r2SCAN meta-GGA predicts that Sc2Ga3Si2 [C2/m] has a scandium 3d occupation number per atom of 2.0, a barycentre of the filled part of the Sc 3d band referenced to the Fermi energy of -2.16 eV, a gallium 4s occupation number per atom of 1.1, a barycentre of the filled part of the Ga 4s band referenced to the Fermi energy of -6.47 eV, a gallium 4p occupation number per atom of 2.1 and a barycentre of the filled part of the Ga 4p band referenced to the Fermi energy of -4.19 eV.

r2SCAN meta-GGA gives La5O4(SeO3)2Cl3 [C2/m] a lanthanum 5d occupation number per atom of 1.1, a centre of gravity of the occupied La 5d states with respect to the top of the valence band of -2.03 eV, a lanthanum 4f occupation number per atom of 0.2, a centre of gravity of the occupied La 4f states with respect to the top of the valence band of -1.12 eV, a selenium 4p occupation number per atom of 2.1 and a centre of gravity of the occupied Se 4p states with respect to the top of the valence band of -5.09 eV.

r2SCAN meta-GGA gives body-centered cubic Hg a modulus of rigidity (G) of 3.2 GPa, a Young's modulus E of 9.2 GPa, a Poisson's ratio ν of 0.42, a ρ_calc of 12.3 g/cc, a modulus of hydrostatic compression of 18.7 GPa and an A^U of 1.0. Measurements on Hg (solid, R-3m) find a Young's modulus of 27.4 GPa (83 K), a Poisson's ratio of 0.364 (83 K) and a density of 14.19 g/cm³ (solid, below melting point). Measurements on Hg (α, rhombohedral, R-3m) find a bulk modulus of 38.2 GPa.

r2SCAN meta-GGA gives Pd2Sc2O7 [Fd-3m] an average Pd Bader charge of 1.53 e, an average Sc Bader charge of 2.15 e and an average O Bader charge of -1.05 e.